DFT results

| Compound | Symmetry | Case | Method | Average volume per atom [Å^3/atom] |
|---|---|---|---|---|
| YCuSe2 | R-3m, #166 | - | DFT (LDA) | 27.2 |
| ordered Ga0.25In0.75As | P2/m, #10 | P = 3 GPa | HSEsol | 20.8 |
| CaGaAlSe2S2 | P2_1, #4 | - | DFT-PBEsol | 24.0 |
| ordered CdS0.25Se0.75 | R3m, #160 | - | DFT (LDA) | 26.7 |